DFT results

With PBEsol on HSE06 geometries, we obtain for gallium substituting for indium in bixbyite indium(III) oxide (Ia-3) (charge +1, spin 1/2, on the In site with 6 O at a mean 2.18 Å, about C1 symmetry, nucleus: In with 5 O at 2.09 to 2.19 Å, 2.54 Å from the atom with the most spin) (remark: the isotropic part lacks core polarization) an isotropic ¹¹⁵In hyperfine coupling a of -121 MHz and an axial ¹¹⁵In hyperfine coupling b (A∥ = a + 2b) of -0.39 MHz. Calculations on Al on Zn's site next to a vacancy of Zn in InGaZnO4 (P2/m) (Ga and Zn ordered in rows, charge 0, spin 1/2, about C1 symmetry, nucleus: In with 6 O at 2.10 to 2.28 Å, 4.62 Å from the atom with the most spin) with r2SCAN on HSE06 geometries (remark: this charge is never the stable one; the isotropic part lacks core polarization) yield an isotropic ¹¹⁵In hyperfine coupling a of -33.3 MHz and an axial ¹¹⁵In hyperfine coupling b (A∥ = a + 2b) of 0.77 MHz.